Computed values

compound	space group	case	functional	γ_surf [J/m2]
LaYO3	P-3m1	(11-20) surface, 3.8 Å film	MACE-MPA-0 (machine-learned potential)	0.95